{"compound": "monoclinic Be2Si2BiAs3", "space_group": "C2", "method": "GGA-PBEsol", "photon energy at which the absorption coefficient reaches 10 μm⁻¹ [eV]": 1.884, "reflectivity at 589 nm [%]": 44.56, "n at 589 nm": 4.827, "k at 589 nm": 0.935, "n at 193 nm": 1.206, "k at 193 nm": 2.647}
{"compound": "trigonal MgGeF6 (magnesium hexafluorogermanate)", "space_group": "P-31c", "method": "HSE", "photon energy at which the absorption coefficient reaches 10 μm⁻¹ [eV]": 9.149, "reflectivity at 589 nm [%]": 2.559, "n at 589 nm": 1.381, "k at 589 nm": 0.000, "n at 193 nm": 1.441, "k at 193 nm": 0.000}
{"compound": "BiAsSb2S3Te3", "space_group": "Pm", "system": "on the lattice of ScBiSb2S3Te3", "method": "rev-vdW-DF2", "remark": "doubtful", "photon energy at which the absorption coefficient reaches 10 μm⁻¹ [eV]": 0.962}
{"compound": "orthorhombic SrO2 (strontium peroxide)", "space_group": "Pnma", "system": "under biaxial strain of -1.6% in the (001) plane", "method": "r²SCAN", "photon energy at which the absorption coefficient reaches 10 μm⁻¹ [eV]": 6.633, "reflectivity at 589 nm [%]": 6.918, "n at 589 nm": 1.714, "k at 589 nm": 0.000, "n at 193 nm": 1.930, "k at 193 nm": 0.145}
{"compound": "orthorhombic ordered Mg0.5Cd0.5Se", "space_group": "Amm2", "system": "under biaxial strain of -0.5% in the (100) plane", "method": "r²SCAN", "photon energy at which the absorption coefficient reaches 10 μm⁻¹ [eV]": 3.267, "reflectivity at 589 nm [%]": 19.64, "n at 589 nm": 2.586, "k at 589 nm": 0.118, "n at 193 nm": 2.263, "k at 193 nm": 1.447}
{"compound": "tetragonal MgIn2S4 (magnesium indium sulfide)", "space_group": "I422", "system": "under 4 GPa pressure", "method": "M11", "photon energy at which the absorption coefficient reaches 10 μm⁻¹ [eV]": 7.604, "reflectivity at 589 nm [%]": 12.15, "n at 589 nm": 2.070, "k at 589 nm": 0.000, "n at 193 nm": 2.434, "k at 193 nm": 0.000}
{"compound": "ZnCd2HgS4", "space_group": "I-42m", "method": "GGA-PBEsol", "photon energy at which the absorption coefficient reaches 10 μm⁻¹ [eV]": 2.390, "reflectivity at 589 nm [%]": 24.22, "n at 589 nm": 2.884, "k at 589 nm": 0.373, "n at 193 nm": 2.043, "k at 193 nm": 1.789}
{"compound": "orthorhombic K2SBr3Cl3", "space_group": "Fmm2", "method": "HSE", "photon energy at which the absorption coefficient reaches 10 μm⁻¹ [eV]": 2.862, "reflectivity at 589 nm [%]": 16.71, "n at 589 nm": 2.383, "k at 589 nm": 0.000, "n at 193 nm": 0.615, "k at 193 nm": 0.845}
{"compound": "orthorhombic Pb3O4 (red lead)", "space_group": "Pbam", "method": "GGA-PBEsol", "photon energy at which the absorption coefficient reaches 10 μm⁻¹ [eV]": 2.164, "reflectivity at 589 nm [%]": 27.59, "n at 589 nm": 3.153, "k at 589 nm": 0.411, "n at 193 nm": 1.801, "k at 193 nm": 1.767, "experiment": "Pb3O4 (minium): refractive index 2.42 (at 589 nm, single value)"}
{"compound": "monoclinic Pd2PtZn2O8", "space_group": "C2/m", "method": "HSE12", "photon energy at which the absorption coefficient reaches 10 μm⁻¹ [eV]": 3.354, "reflectivity at 589 nm [%]": 20.70, "n at 589 nm": 2.669, "k at 589 nm": 0.000, "n at 193 nm": 2.504, "k at 193 nm": 1.752}
{"compound": "cubic La3Cu3Sb4", "space_group": "I-43d", "system": "under biaxial strain of -1.5% in the (110) plane", "method": "GGA-PBEsol", "photon energy at which the absorption coefficient reaches 10 μm⁻¹ [eV]": 1.105, "reflectivity at 589 nm [%]": 54.34, "n at 589 nm": 4.508, "k at 589 nm": 3.026, "n at 193 nm": 1.235, "k at 193 nm": 2.213}
{"compound": "rhombohedral ordered Cd0.4Zn0.6S0.8Te0.2", "space_group": "R3m", "system": "fixed Mg2Zn3S4Te cell", "method": "HSE", "photon energy at which the absorption coefficient reaches 10 μm⁻¹ [eV]": 3.507, "reflectivity at 589 nm [%]": 19.03, "n at 589 nm": 2.547, "k at 589 nm": 0.036, "n at 193 nm": 2.740, "k at 193 nm": 1.844}
{"compound": "YScO3", "space_group": "Pnma", "system": "-3% uniaxial strain along [001], other dimensions held", "method": "HSE", "photon energy at which the absorption coefficient reaches 10 μm⁻¹ [eV]": 6.727, "reflectivity at 589 nm [%]": 11.28, "n at 589 nm": 2.011, "k at 589 nm": 0.000, "n at 193 nm": 2.620, "k at 193 nm": 0.004}
{"compound": "SnGe2SiTe8", "space_group": "P-4", "method": "PBE0-1/3", "photon energy at which the absorption coefficient reaches 10 μm⁻¹ [eV]": 2.459, "reflectivity at 589 nm [%]": 33.10, "n at 589 nm": 3.706, "k at 589 nm": 0.111, "n at 193 nm": 1.913, "k at 193 nm": 2.442}
{"compound": "cubic Cs3ScF6 (cesium hexafluoroscandate)", "space_group": "Fm-3m", "system": "fixed Rb3ScF6 cell", "method": "DD-PBE0", "photon energy at which the absorption coefficient reaches 10 μm⁻¹ [eV]": 11.67, "reflectivity at 589 nm [%]": 3.656, "n at 589 nm": 1.473, "k at 589 nm": 0.000, "n at 193 nm": 1.535, "k at 193 nm": 0.000}
{"compound": "trigonal ordered Hf0.5Zr0.5S1.75Se0.25", "space_group": "P3m1", "method": "rev-vdW-DF2", "photon energy at which the absorption coefficient reaches 10 μm⁻¹ [eV]": 1.497, "reflectivity at 589 nm [%]": 38.70, "n at 589 nm": 3.742, "k at 589 nm": 1.389, "n at 193 nm": 1.887, "k at 193 nm": 1.986}